Calculated properties

## ordered Rb0.5K0.5CdAs (P-3m1)
MACE-MPA-0 (machine-learned potential) results
formation energy: -0.40 eV atom⁻¹

## Ti3Nb2Al2C3 (R-3m), neutral Ti-on-Al antisite, 40-atom cell
r2SCAN results
density of states within about 0.4 eV of the Fermi energy: 0.402 states/eV per atom